[r2SCAN+rVV10] polar o-phase (Pca21) Hf₀.₅Zr₀.₅O₂ (101) film with 12 layers of metal ions and vacuum on both sides, polar c axis, layer-by-layer Hf/Zr ordering, coverage of 3 H₂O on each face with 1 H⁺ relocated from the positive to the negative face, both per 37 Å² (remark: not checked against measurements): cation sublattice layer spacing L7–L8 (L1 at the positive face of the polarization P) = 1.813 Å, cation sublattice layer spacing L8–L9 (L1 at the positive face of the polarization P) = 1.821 Å, cation sublattice layer spacing L9–L10 (L1 at the positive face of the polarization P) = 1.805 Å, cation sublattice layer spacing L10–L11 (L1 at the positive face of the polarization P) = 1.840 Å, cation sublattice layer spacing L11–L12 (L1 at the positive face of the polarization P) = 1.746 Å
[r2SCAN+rVV10] polar o-phase (Pca21) ZrO₂ (101) film with 8 layers of metal ions and vacuum on both sides, polar c axis, OH⁻ groups added to the positive face and H⁺ ions to the negative face, 1 of each per 37 Å² surface cell (remark: not checked against measurements): cation sublattice layer spacing L7–L8 (L1 at the positive face of the polarization P) = 1.639 Å
[r2SCAN+rVV10] polar o-phase (Pca21) HfO₂ (101) film with 8 layers of metal ions and vacuum on both sides, polar axis: c, cell area: 36 Å², adsorbed H₂O: 2 per face, H⁺ moved from positive to negative face: 1 (remark: not checked against measurements): cation sublattice layer spacing L7–L8 (L1 at the positive face of the polarization P) = 1.767 Å